Simulation summary

B3LYP-D4/C-PCM with no outer waters gives [Zn(C2H4NO2)(H2O)4]⁺(aq) (octahedral, singlet, ligand bound by 1 O on N and 1 carbonyl O, protonated at amide N; ligand, in any protonation state: acetohydroxamate) a bond length from Zn to the ligand's O on N of 2.039 Å, a bond length from Zn to the ligand's carbonyl O of 2.094 Å, a distance from Zn to the nearest coordinated water oxygen of 2.134 angstrom and a greatest zinc–oxygen bond length to an aqua ligand of 2.199 angstrom.